[r2SCAN with semicore states] low-density amorphous InGaZnO4 (5.53 g/cm³), In atom (bonded to 6 O at 2.09 to 2.59 Å), defect-free quenched configuration #4 (remark: such values missed their lab check, which had only other elements; a learned potential made the glass): nuclear quadrupole interaction constant C_Q(¹¹⁵In) = -193 MHz